According to HSE06, orthorhombic BaAg2TiO4 (I222) has a computed band gap of 2.03 eV.
At the r2SCAN level, SrPt2Zn2 (I4/mmm) shows a Zn quadrupolar coupling magnitude of 3.83 MHz and a highest ν_NQR(Zn) of 1.15 MHz.
According to r2SCAN, rhombohedral PaSc3Tc3 (R3m) has a volume-normalised absorption cross-section of a small spherical particle in water over 400–700 nm of 9.2 μm²/μm³ and a volume-normalised absorption cross-section of a small spherical particle in water over 700–1350 nm of 3.6 μm²/μm³.
According to r2SCAN, tetragonal VWFe (P4/nmm) has a plasma energy ħω_p of 4.87 eV, an RMS Fermi velocity of 5.40 ×10⁵ m/s, a product of electrical resistivity ρ and carrier mean free path λ of 12.2 ×10⁻¹⁶ Ω m², a ħω_p,min of 4.38 eV, a largest principal plasma frequency of 5.10 eV and a product of resistivity and electron mean free path along the most favourable axis of 11.1 ×10⁻¹⁶ Ω m².
At the r2SCAN level, monoclinic Ag7S2F2 (C2/m) shows an ε′(633 nm) of 7.1 and an absorptive part ε2 of the complex permittivity for 633 nm light of 3.3.
According to r2SCAN+U, Cs2K4Cu2O5 (C2) has a Cs 5p PDOS per atom integrated over occupied states of 5.9, an occupied Cs 5p band centre relative to the VBM of -8.77 eV, a K 3p PDOS per atom integrated over occupied states of 5.9, an occupied K 3p band centre relative to the VBM of -13.29 eV, a Cu 3d PDOS per atom integrated over occupied states of 9.3 and an occupied Cu 3d band centre relative to the VBM of -3.60 eV.
According to r2SCAN, Na2PH (Cmcm) has a ΔE(VB1–VB2) of 0.00 eV.
According to r2SCAN, orthorhombic BiRhO3 (Cmcm) has a shear modulus μ of 65.3 GPa, a modulus of elasticity of 171 GPa, a Poisson ratio of 0.31, a ρ of 9.81 g cm⁻³, a bulk modulus under hydrostatic loading of 150 GPa and a universal elastic anisotropy (AU) of 1.1.
At the r2SCAN level, orthorhombic YPt4Ga (Cmcm) shows an average Y Bader charge of 1.87 e, an average Pt Bader charge of -0.66 e and an average Ga Bader charge of 0.77 e.
According to r2SCAN, monoclinic La8CoIr2 (C2/m) has an enthalpy of formation of -0.35 eV/atom.
According to r2SCAN+rVV10, RbMgPdCl6 (C2) has a mean atomic volume of 28.1 Å3/atom.
According to r2SCAN+U, Fe9Al15O32 (C2) has a net magnetization of 0.00 Bohr magnetons per atom.
At the r2SCAN level, rhombohedral RbK2Cu3P2 (R-3m) shows a Vzz(P) of -0.113 ×10²¹ V/m² and an asymmetry parameter η of the P EFG tensor of 0.00.
At the r2SCAN+rVV10 level, monoclinic NaLa2AgSe4 (P2/m) shows an average Na Bader charge of 0.85 e, an average Ag Bader charge of 0.41 e, an average La Bader charge of 1.83 e and an average Se Bader charge of -1.23 e.
At the r2SCAN level, rhombohedral LiCuF2 (R-3m) shows an enthalpy of formation of -2.22 eV/atom.
According to r2SCAN+rVV10, cubic Ba4BiTe3 (Pm-3m) has a computed band gap of 0.00 eV.